* ZnS2 [Pa-3], (001) surface, 9.0 Å film: HSE06@PBE conduction band minimum below the vacuum level 3.40 eV
* galena (PbS), (110) surface, 12.5 Å film: GGA-PBEsol conduction band minimum below the vacuum level 3.56 eV [expt.: PbS (Fm-3m): electron affinity = 4.6 eV (300 K)]
* LiSbSe$_{2}$, substitutional S on the Se site (6-fold site) in a sheet, 1 in 16: GGA-PBEsol conduction band minimum below the vacuum level 4.44 eV
* Mg$_{4}$I$_{5}$Br$_{3}$, freestanding sheet: DFT-LDA conduction band minimum below the vacuum level 2.94 eV
* MoSTe [Cm, monoclinic], freestanding sheet, 1 layer: HSE06@PBE conduction band minimum below the vacuum level 3.56 eV
* InGa2As2Sb [P3m1], (11-20) surface, 6.4 Å film: r²SCAN conduction band minimum below the vacuum level 4.57 eV
* HfSn$_{3}$Se$_{8}$ [P$\bar{3}$m1, trigonal], freestanding sheet, 3 layers: optB88-vdW conduction band minimum below the vacuum level 5.92 eV
* ZrO$_{2}$(100) slab [P4$_{2}$/nmc, tetragonal], 7.2 Å film: GGA-PBE (remark: doubtful: the cells may differ in a second way, such as a distortion that only some of them made, so their differences needn't come from the stated change) conduction band minimum below the vacuum level 2.56 eV [expt.: ZrO2 (phase not stated): electron affinity = 2.4 eV]
* Zn$_{5}$SeTe$_{4}$(11$\bar{2}$0) slab [R3m, rhombohedral], 4.2 Å film: GGA-PBEsol conduction band minimum below the vacuum level 3.05 eV
* Pb2Sn2SeS5, sheet: GGA-PBE (remark: doubtful) conduction band minimum below the vacuum level 6.39 eV
* W$_{2}$Mo$_{2}$S$_{5}$Te$_{3}$ [Cm, monoclinic], freestanding sheet, 1 layer: PBE+D3(BJ) (remark: doubtful) conduction band minimum below the vacuum level 3.44 eV
* zinc-blende CdO(110) slab, 14.2 Å film: HSE conduction band minimum below the vacuum level 5.23 eV
* PbCdSeTe(11$\bar{2}$0) slab [R3m, rhombohedral], 6.5 Å film: WC conduction band minimum below the vacuum level 3.41 eV
* LiNbO$_{3}$(001) slab [C2/c, monoclinic], 4.9 Å film: GGA-PBEsol conduction band minimum below the vacuum level 3.38 eV [expt.: LiNbO3 (R3c): electron affinity = 1.5 eV]
* wurtzite AlSb(11$\bar{2}$0) slab [P6$_{3}$mc, hexagonal], 6.5 Å film: r²SCAN conduction band minimum below the vacuum level 4.55 eV [expt.: AlSb (zincblende, F-43m): electron affinity = 3.65 eV]
* Sb$_{2}$SeTe$_{2}$(010) slab [Cm, monoclinic], 4.2 Å film: GGA-PBE conduction band minimum below the vacuum level 3.51 eV
* Ge4 S1 Se1 Te2 [Pm], ultrathin sheet, 2L: HSE06@PBE (remark: doubtful) conduction band minimum below the vacuum level 4.08 eV
* GeBiSbTe4 [R3m], sheet, 2 layers: r2SCAN+rVV10 (remark: doubtful) conduction band minimum below the vacuum level 4.12 eV
* CdI2-type GeI2 [P-3m1], sheet, 4 layers: DFT-LDA conduction band minimum below the vacuum level 4.20 eV
* anti-PbCl2-type Rb$_{2}$S(010) slab, 10.1 Å film: GGA-PBEsol conduction band minimum below the vacuum level 1.28 eV
* Zn$_{2}$SSe(11$\bar{2}$0) slab [P3m1, trigonal], 7.7 Å film: HSE06@PBE conduction band minimum below the vacuum level 3.08 eV
* Mo$_{3}$Se$_{2}$S$_{4}$, freestanding sheet: r2SCAN+rVV10 conduction band minimum below the vacuum level 4.23 eV
* HgZnSe$_{2}$(11$\bar{2}$0) slab [P3m1, trigonal], 6.2 Å film: GGA-PBEsol conduction band minimum below the vacuum level 4.22 eV
* VAsO5 [Pmn21], sheet, 1 layer: PBE+D3(BJ) conduction band minimum below the vacuum level 7.18 eV